Ta4RuNi (I422, tetragonal) / GGA-PBE / lattice constant a 6.254 Å / lattice constant c 5.067 Å / density 14.80 g/cm³ / mean distance to the nearest neighbour 2.627 Å / shortest distance between two atoms 2.534 Å
Si4C3Ge (P-43m), Ga substituting for Si, 1 in 32 / r²SCAN / lattice constant a 4.666 Å / mean distance from the doped site to its 4 nearest neighbours 2.145 Å / change in volume per atom 0.333 %